W2ZnLa2Sr2O12 [#148] / CHGNet 0.3.0 (machine-learned potential) / elastic constant C44: 37.36 GPa / Poisson's ratio (Hill average): 0.313 / longitudinal speed of sound in a polycrystal: 4.398 km/s / transverse speed of sound in a polycrystal: 2.296 km/s / elastic Debye temperature: 321.3 K
Sc4CPb2 [#139] / OFR2 / volume: 21.2 Å³/atom
GaB3N4 [#44], at 4 GPa / HSE06@PBE / computed smallest direct gap: 3.493 eV
stannite Cu2ZnGeS4 [I-42m], +3% uniaxial strain along [001], other dimensions held / GGA-PBEsol (remark: doubtful: the gap is so narrow that the bands may be inverted) / electron effective mass: 0.08 m_e